First-principles data

| Compound | Symmetry | Functional | Magnetic moment [Bohr magnetons per atom] |
|---|---|---|---|
| cubic TaNbWRe | F-43m, #216 | r2SCAN | 0.00 |